DFT results

## MgCo4Ga5 (space group P4/mmm)
r2SCAN + SOC results
magnetic anisotropy energy density: -0.21 MJ/m³
magnetocrystalline anisotropy (MCA): -0.042 meV per magnetic atom

## V$_6$CrCo intermetallic (space group Pm-3)
r2SCAN + SOC results
orbital magnetic moment of chromium with spins along c: -0.014 Bohr magnetons

## MgHgZn2Se4 (space group I-42m), Mn on Mg's site, in the growth that favours it most
r2SCAN+rVV10 with HSE06 band edges results
energy of defect formation with the Fermi level at the gap centre: 0.01 eV

## serrabrancaite (MnPO$_4$·H$_2$O)
r2SCAN+U results
one-dimensional rms displacement of Mn atoms at 0 K: 0.039 Å
one-dimensional rms displacement of H atoms at 0 K: 0.134 Å
one-dimensional rms displacement of P atoms at 0 K: 0.040 Å
one-dimensional rms displacement of O atoms at 0 K: 0.059 Å